[r²SCAN] WCr₂MnO₈ (space group Cmmm, orthorhombic), (100) face, 9.5 Å film (remark: not the ground state): surface formation energy = 1.31 J/m²
[r2SCAN+rVV10] V5Mo (space group C2/m), (100) surface, 11.0 Å film: density of states N(E) averaged over approximately E_F ± 0.2 eV = 1.385 states/eV per atom
[r2SCAN+SOC] Ta₃GeN (space group Cmcm, orthorhombic), Ge_N× center, 30-atom cell: density of states N(E) averaged over approximately E_F ± 0.4 eV = 0.403 states/eV per atom
[OFR2] cubic perovskite MoBaO₃: density of states N(E) averaged over approximately E_F ± 0.4 eV = 0.391 states/eV per atom
[r²SCAN] RuRb₂Cl₅Br (space group I4mm, tetragonal), (100) face, 7.0 Å film (remark: doubtful: the reference from which the result counts may be unsound): surface formation energy = 0.11 J/m²
[r²SCAN] Ir₈W (space group I4/mmm, tetragonal): density of states N(E) averaged over approximately E_F ± 0.4 eV = 0.760 states/eV per atom
[r²SCAN] Cr₂CaSe₄ (space group P2/m, monoclinic), Ti_Cr center (site 2 of 2), 1 in 8: lattice parameter a = 6.381 angstrom, b-axis lattice constant = 3.804 angstrom, unit-cell edge length c = 6.985 angstrom, mean dopant–neighbour distance over the 6 closest atoms = 2.604 angstrom, lattice volume change on a per-atom basis = 0.780 %
[HSE] CdHg3ZnTe5 (space group R3m): computed smallest direct gap = 0.418 eV
[GGA-PBEsol] Ru₂O₅ (space group C2/m, monoclinic), (100) face, 7.7 Å film: surface formation energy = 0.74 J/m²
[HSE] TaNa₂CsSe₂S₂ (space group Fmm2, orthorhombic): energy relative to the composition-weighted average of CsNa₂TaS₄ and CsNa₂TaSe₄ in their I-42m forms = -1.245 meV atom⁻¹
[SevenNet-l3i5 (machine-learned potential)] Sn₃Ag₂NiPd₆ (space group C2/m, monoclinic): bulk modulus B_0 = 136 GPa
[HSEsol] Cu₅Au₆ (space group Immm, orthorhombic), (001) face, 11.8 Å film: density of states N(E) averaged over approximately E_F ± 0.2 eV = 0.228 states/eV per atom